Computed values

In$_3$AsS$_3$ (P1, #1)
functional: r²SCAN
theoretical largest E$_g$ near the Fermi energy: 0.702 eV
theoretical energy gap between occupied and unoccupied states: 0.702 eV